Simulation summary

We ran a collision-limit estimate on PBE0-D3(BJ) on the gas-phase reaction Cu(NEt2) → Cu + NEt2 (remark: not checked against measurements) and found that its log10 of the upper-bound first-order rate constant (s⁻¹) in the high-pressure limit at 200 °C is -3.0, its log10 of the upper-bound first-order rate constant (s⁻¹) in the high-pressure limit at 300 °C is 0.4 and its log10 of the upper-bound first-order rate constant (s⁻¹) in the high-pressure limit at 400 °C is 2.7.
We ran a collision-limit estimate on PBE0-D3(BJ) on the gas-phase reaction YCp3(py) → YCp3 + pyridine (py: pyridine) (remark: not checked against measurements) and found that its log10 of the upper-bound first-order rate constant (s⁻¹) in the high-pressure limit at 200 °C is 10.6, its log10 of the upper-bound first-order rate constant (s⁻¹) in the high-pressure limit at 300 °C is 11.9 and its log10 of the upper-bound first-order rate constant (s⁻¹) in the high-pressure limit at 400 °C is 12.8.
We ran a collision-limit estimate on PBE0-D3(BJ) on the gas-phase reaction SiCl3(NCO) → SiCl3 + NCO (remark: not checked against measurements) and found that its log10 of the upper-bound first-order rate constant (s⁻¹) in the high-pressure limit at 200 °C is -34.6, its log10 of the upper-bound first-order rate constant (s⁻¹) in the high-pressure limit at 300 °C is -25.4 and its log10 of the upper-bound first-order rate constant (s⁻¹) in the high-pressure limit at 400 °C is -18.9.
We ran a collision-limit estimate on ωB97M(2)//PBE0-D3(BJ) on the gas-phase reaction SnMe3(iBu) → SnMe3 + iBu (remark: not checked against measurements) and found that its log10 of the upper-bound first-order rate constant (s⁻¹) in the high-pressure limit at 200 °C is -12.0, its log10 of the upper-bound first-order rate constant (s⁻¹) in the high-pressure limit at 300 °C is -6.4 and its log10 of the upper-bound first-order rate constant (s⁻¹) in the high-pressure limit at 400 °C is -2.5.
When the gas-phase reaction [MgMe2]2 → 2 MgMe2 is calculated with a collision-limit estimate on CCSD(T)//PBE0-D3(BJ) (remark: not checked against measurements), the log10 of the upper-bound first-order rate constant (s⁻¹) in the high-pressure limit at 200 °C is 4.6, the log10 of the upper-bound first-order rate constant (s⁻¹) in the high-pressure limit at 300 °C is 6.7 and the log10 of the upper-bound first-order rate constant (s⁻¹) in the high-pressure limit at 400 °C is 8.1.
When the gas-phase reaction Pb(OiPr)4 → Pb(OiPr)3 + OiPr is calculated with a collision-limit estimate on ωB97M-V//PBE0-D3(BJ) (remark: not checked against measurements), the log10 of the upper-bound first-order rate constant (s⁻¹) in the high-pressure limit at 200 °C is -1.8, the log10 of the upper-bound first-order rate constant (s⁻¹) in the high-pressure limit at 300 °C is 2.1 and the log10 of the upper-bound first-order rate constant (s⁻¹) in the high-pressure limit at 400 °C is 4.9.
When the gas-phase reaction SiH3(iPr) → SiH3 + iPr is calculated with a collision-limit estimate on PBE0-D3(BJ) (remark: not checked against measurements), the log10 of the upper-bound first-order rate constant (s⁻¹) in the high-pressure limit at 200 °C is -16.2, the log10 of the upper-bound first-order rate constant (s⁻¹) in the high-pressure limit at 300 °C is -10.1 and the log10 of the upper-bound first-order rate constant (s⁻¹) in the high-pressure limit at 400 °C is -5.8.
When the gas-phase reaction ReCp(CO)2(NH3) → ReCp(CO)(NH3) + CO is calculated with a collision-limit estimate on ωB97M-V//PBE0-D3(BJ) (remark: not checked against measurements), the log10 of the upper-bound first-order rate constant (s⁻¹) in the high-pressure limit at 200 °C is -10.2, the log10 of the upper-bound first-order rate constant (s⁻¹) in the high-pressure limit at 300 °C is -5.2 and the log10 of the upper-bound first-order rate constant (s⁻¹) in the high-pressure limit at 400 °C is -1.7.
When the gas-phase reaction GaH3(NH2Me) → GaH3 + MeNH2 is calculated with a collision-limit estimate on CCSD(T)//PBE0-D3(BJ) (remark: not checked against measurements), the log10 of the upper-bound first-order rate constant (s⁻¹) in the high-pressure limit at 200 °C is 6.0, the log10 of the upper-bound first-order rate constant (s⁻¹) in the high-pressure limit at 300 °C is 7.9 and the log10 of the upper-bound first-order rate constant (s⁻¹) in the high-pressure limit at 400 °C is 9.2.
We ran a collision-limit estimate on CCSD(T)//PBE0-D3(BJ) on the gas-phase reaction GaMe2(NHiPr) → GaMe2 + NHiPr (remark: not checked against measurements) and found that its log10 of the upper-bound first-order rate constant (s⁻¹) in the high-pressure limit at 200 °C is -21.5, its log10 of the upper-bound first-order rate constant (s⁻¹) in the high-pressure limit at 300 °C is -14.3 and its log10 of the upper-bound first-order rate constant (s⁻¹) in the high-pressure limit at 400 °C is -9.2.
We ran a collision-limit estimate on CCSD(T)//PBE0-D3(BJ) on the gas-phase reaction ZrCl3(OMe) → ZrCl3 + OMe (remark: not checked against measurements) and found that its log10 of the upper-bound first-order rate constant (s⁻¹) in the high-pressure limit at 200 °C is -35.6, its log10 of the upper-bound first-order rate constant (s⁻¹) in the high-pressure limit at 300 °C is -26.1 and its log10 of the upper-bound first-order rate constant (s⁻¹) in the high-pressure limit at 400 °C is -19.5.
We ran a collision-limit estimate on PBE0-D3(BJ) on the gas-phase reaction HfCl(OiPr)3 → Hf(OiPr)3 + Cl (remark: not checked against measurements) and found that its log10 of the upper-bound first-order rate constant (s⁻¹) in the high-pressure limit at 200 °C is -39.5, its log10 of the upper-bound first-order rate constant (s⁻¹) in the high-pressure limit at 300 °C is -29.5 and its log10 of the upper-bound first-order rate constant (s⁻¹) in the high-pressure limit at 400 °C is -22.4.
We ran a collision-limit estimate on CCSD(T)//PBE0-D3(BJ) on the gas-phase reaction RhCp(C2H4)(CO) → RhCp(C2H4) + CO (remark: not checked against measurements) and found that its log10 of the upper-bound first-order rate constant (s⁻¹) in the high-pressure limit at 200 °C is -4.7, its log10 of the upper-bound first-order rate constant (s⁻¹) in the high-pressure limit at 300 °C is -0.7 and its log10 of the upper-bound first-order rate constant (s⁻¹) in the high-pressure limit at 400 °C is 2.0.
When the gas-phase reaction MoOCl3 → MoCl3 + O is calculated with a collision-limit estimate on PBE0-D3(BJ) (remark: not checked against measurements), the log10 of the upper-bound first-order rate constant (s⁻¹) in the high-pressure limit at 200 °C is -45.8, the log10 of the upper-bound first-order rate constant (s⁻¹) in the high-pressure limit at 300 °C is -34.9 and the log10 of the upper-bound first-order rate constant (s⁻¹) in the high-pressure limit at 400 °C is -27.2.
We ran a collision-limit estimate on r2SCAN-D4//PBE0-D3(BJ) on the gas-phase reaction WCp(CO)2(NO) → WCp(CO)2 + NO (remark: not checked against measurements; a ground state's spin is unsure) and found that its log10 of the upper-bound first-order rate constant (s⁻¹) in the high-pressure limit at 200 °C is -27.2, its log10 of the upper-bound first-order rate constant (s⁻¹) in the high-pressure limit at 300 °C is -19.0 and its log10 of the upper-bound first-order rate constant (s⁻¹) in the high-pressure limit at 400 °C is -13.3.
When the gas-phase reaction ReI(CO)5 → Re(CO)5 + I is calculated with a collision-limit estimate on PBE0-D3(BJ) (remark: not checked against measurements), the log10 of the upper-bound first-order rate constant (s⁻¹) in the high-pressure limit at 200 °C is -10.6, the log10 of the upper-bound first-order rate constant (s⁻¹) in the high-pressure limit at 300 °C is -5.8 and the log10 of the upper-bound first-order rate constant (s⁻¹) in the high-pressure limit at 400 °C is -2.4.
When the gas-phase reaction SnCl3(iPr-amd) → SnCl3 + iPr-amd (iPr-amd: N,N'-diisopropylacetamidinato) is calculated with a collision-limit estimate on ωB97M(2)//PBE0-D3(BJ) (remark: not checked against measurements), the log10 of the upper-bound first-order rate constant (s⁻¹) in the high-pressure limit at 200 °C is -17.1, the log10 of the upper-bound first-order rate constant (s⁻¹) in the high-pressure limit at 300 °C is -10.5 and the log10 of the upper-bound first-order rate constant (s⁻¹) in the high-pressure limit at 400 °C is -5.8.
When the gas-phase reaction MoCl5(OH) → MoCl5 + OH is calculated with a collision-limit estimate on ωB97M-V//PBE0-D3(BJ) (remark: not checked against measurements), the log10 of the upper-bound first-order rate constant (s⁻¹) in the high-pressure limit at 200 °C is -0.7, the log10 of the upper-bound first-order rate constant (s⁻¹) in the high-pressure limit at 300 °C is 2.5 and the log10 of the upper-bound first-order rate constant (s⁻¹) in the high-pressure limit at 400 °C is 4.7.
When the gas-phase reaction ZnCl2(NH3) → ZnCl2 + NH3 is calculated with a collision-limit estimate on r2SCAN-D4//PBE0-D3(BJ) (remark: not checked against measurements), the log10 of the upper-bound first-order rate constant (s⁻¹) in the high-pressure limit at 200 °C is 5.7, the log10 of the upper-bound first-order rate constant (s⁻¹) in the high-pressure limit at 300 °C is 7.3 and the log10 of the upper-bound first-order rate constant (s⁻¹) in the high-pressure limit at 400 °C is 8.5.
When the gas-phase reaction Co(SiH3)(CO)4 → Co(CO)4 + SiH3 is calculated with a collision-limit estimate on ωB97M(2)//PBE0-D3(BJ) (remark: not checked against measurements; far from the other functionals), the log10 of the upper-bound first-order rate constant (s⁻¹) in the high-pressure limit at 200 °C is -17.6, the log10 of the upper-bound first-order rate constant (s⁻¹) in the high-pressure limit at 300 °C is -11.2 and the log10 of the upper-bound first-order rate constant (s⁻¹) in the high-pressure limit at 400 °C is -6.7.
We ran a collision-limit estimate on r2SCAN-D4//PBE0-D3(BJ) on the gas-phase reaction Ti(OMe)3(OEt) → Ti(OMe)2(OEt) + OMe (remark: not checked against measurements) and found that its log10 of the upper-bound first-order rate constant (s⁻¹) in the high-pressure limit at 200 °C is -23.5, its log10 of the upper-bound first-order rate constant (s⁻¹) in the high-pressure limit at 300 °C is -15.9 and its log10 of the upper-bound first-order rate constant (s⁻¹) in the high-pressure limit at 400 °C is -10.5.
We ran a collision-limit estimate on ωB97M(2)//PBE0-D3(BJ) on the gas-phase reaction SnMe2Cl2 → SnMeCl2 + Me (remark: not checked against measurements) and found that its log10 of the upper-bound first-order rate constant (s⁻¹) in the high-pressure limit at 200 °C is -13.8, its log10 of the upper-bound first-order rate constant (s⁻¹) in the high-pressure limit at 300 °C is -8.1 and its log10 of the upper-bound first-order rate constant (s⁻¹) in the high-pressure limit at 400 °C is -4.2.
When the gas-phase reaction BCl2(OMe) → BCl(OMe) + Cl is calculated with a collision-limit estimate on CCSD(T)//PBE0-D3(BJ) (remark: not checked against measurements), the log10 of the upper-bound first-order rate constant (s⁻¹) in the high-pressure limit at 200 °C is -37.6, the log10 of the upper-bound first-order rate constant (s⁻¹) in the high-pressure limit at 300 °C is -28.0 and the log10 of the upper-bound first-order rate constant (s⁻¹) in the high-pressure limit at 400 °C is -21.3.
When the gas-phase reaction CHF3 → CF3 + H is calculated with a collision-limit estimate on r2SCAN-D4//PBE0-D3(BJ) (remark: not checked against measurements), the log10 of the upper-bound first-order rate constant (s⁻¹) in the high-pressure limit at 200 °C is -29.4, the log10 of the upper-bound first-order rate constant (s⁻¹) in the high-pressure limit at 300 °C is -21.3 and the log10 of the upper-bound first-order rate constant (s⁻¹) in the high-pressure limit at 400 °C is -15.6.
When the gas-phase reaction InH2(NiPr2) → InH2 + NiPr2 is calculated with a collision-limit estimate on PBE0-D3(BJ) (remark: not checked against measurements), the log10 of the upper-bound first-order rate constant (s⁻¹) in the high-pressure limit at 200 °C is -8.4, the log10 of the upper-bound first-order rate constant (s⁻¹) in the high-pressure limit at 300 °C is -3.6 and the log10 of the upper-bound first-order rate constant (s⁻¹) in the high-pressure limit at 400 °C is -0.3.
When the gas-phase reaction Re(SiH3)(CO)5 → Re(CO)5 + SiH3 is calculated with a collision-limit estimate on CCSD(T)//PBE0-D3(BJ) (remark: not checked against measurements), the log10 of the upper-bound first-order rate constant (s⁻¹) in the high-pressure limit at 200 °C is -13.5, the log10 of the upper-bound first-order rate constant (s⁻¹) in the high-pressure limit at 300 °C is -7.8 and the log10 of the upper-bound first-order rate constant (s⁻¹) in the high-pressure limit at 400 °C is -3.9.
We ran a collision-limit estimate on ωB97M-V//PBE0-D3(BJ) on the gas-phase reaction NiCl2(NH2Me) → NiCl2 + MeNH2 (remark: not checked against measurements) and found that its log10 of the upper-bound first-order rate constant (s⁻¹) in the high-pressure limit at 200 °C is 2.5, its log10 of the upper-bound first-order rate constant (s⁻¹) in the high-pressure limit at 300 °C is 5.0 and its log10 of the upper-bound first-order rate constant (s⁻¹) in the high-pressure limit at 400 °C is 6.7.
We ran a collision-limit estimate on r2SCAN-D4//PBE0-D3(BJ) on the gas-phase reaction Ti(C5Me5)Cl3 → Ti(C5Me5)Cl2 + Cl (remark: not checked against measurements) and found that its log10 of the upper-bound first-order rate constant (s⁻¹) in the high-pressure limit at 200 °C is -25.9, its log10 of the upper-bound first-order rate constant (s⁻¹) in the high-pressure limit at 300 °C is -18.4 and its log10 of the upper-bound first-order rate constant (s⁻¹) in the high-pressure limit at 400 °C is -13.1.
We ran a collision-limit estimate on CCSD(T)//PBE0-D3(BJ) on the gas-phase reaction Sr(dmae)2 → Sr(dmae) + dmae (dmae: 2-dimethylaminoethoxo) (remark: not checked against measurements) and found that its log10 of the upper-bound first-order rate constant (s⁻¹) in the high-pressure limit at 200 °C is -28.9, its log10 of the upper-bound first-order rate constant (s⁻¹) in the high-pressure limit at 300 °C is -20.2 and its log10 of the upper-bound first-order rate constant (s⁻¹) in the high-pressure limit at 400 °C is -14.1.
When the gas-phase reaction TiCl4(NMe3) → TiCl4 + NMe3 is calculated with a collision-limit estimate on ωB97M-V//PBE0-D3(BJ) (remark: not checked against measurements; at the collision or kT/h limit), the log10 of the upper-bound first-order rate constant (s⁻¹) in the high-pressure limit at 400 °C is 13.1.
We ran a collision-limit estimate on CCSD(T)//PBE0-D3(BJ) on the gas-phase reaction SiMe3(SiH3) → SiMe3 + SiH3 (remark: not checked against measurements) and found that its log10 of the upper-bound first-order rate constant (s⁻¹) in the high-pressure limit at 200 °C is -17.5, its log10 of the upper-bound first-order rate constant (s⁻¹) in the high-pressure limit at 300 °C is -11.3 and its log10 of the upper-bound first-order rate constant (s⁻¹) in the high-pressure limit at 400 °C is -6.9.
We ran a collision-limit estimate on ωB97M(2)//PBE0-D3(BJ) on the gas-phase reaction InH → In + H (remark: not checked against measurements; spin-orbit coupling is treated only roughly) and found that its log10 of the upper-bound first-order rate constant (s⁻¹) in the high-pressure limit at 200 °C is -11.6, its log10 of the upper-bound first-order rate constant (s⁻¹) in the high-pressure limit at 300 °C is -6.9 and its log10 of the upper-bound first-order rate constant (s⁻¹) in the high-pressure limit at 400 °C is -3.7.